DFT results

hybrid DFT (HSE06) gives Ga2CuAgSe4 [Amm2] an electron effective mass of 0.11 mₑ.
DFT (PBEsol) gives Zn2SnSiN4 [Pmn21] an electron effective mass of 0.20 mₑ.
vdW-DF2 gives Al3InP2Sb2 [R3m] an electron effective mass of 0.10 mₑ.
DFT-LDA gives Pb6S2SeTe3 [C2/m] (remark: doubtful) an electron effective mass of 0.13 mₑ.
DFT (r2SCAN) predicts that Ca4Pb3BaTe8 [I4/mmm] has an electron effective mass of 0.15 mₑ.
DFT-LDA predicts that Sn4GeSSe9 [Cm] (remark: doubtful: the gap is so narrow that the bands may be inverted) has an electron effective mass of 0.36 mₑ.
DFT (PBEsol) gives SrZnO2 [P3121] an electron effective mass of 0.36 mₑ.
HISS predicts that an ultrathin sheet of TiS3 [Cmcm] (2-layer slab) has an electron effective mass of 0.54 mₑ.
DFT (r2SCAN) predicts that ZrHfN2O [I4mm] (remark: doubtful) has an electron effective mass of 0.36 mₑ.
revTPSS predicts that BiRb6AsS8 [P-43m] has an electron effective mass of 0.89 mₑ.
DFT (r2SCAN) predicts that Al5NP3As [Imm2] (remark: doubtful) has an electron effective mass of 0.35 mₑ.
HSE06+D3(BJ) predicts that an ultrathin sheet of Sb6S4Se2Te3 [Cm] (thickness 1 layer) has an electron effective mass of 0.14 mₑ.
DFT (PBEsol) gives VNbY2O8 [I-4m2] an electron effective mass of 1.33 mₑ.
rVV10 predicts that AlCuTe2 [Pm] has an electron effective mass of 0.41 mₑ.
optB88-vdW predicts that Hf2TiSiC4 [P3m1] has an electron effective mass of 0.50 mₑ.
DFT (r2SCAN) gives RbNbI2Cl4 [P-1] (remark: doubtful) an electron effective mass of 2.03 mₑ.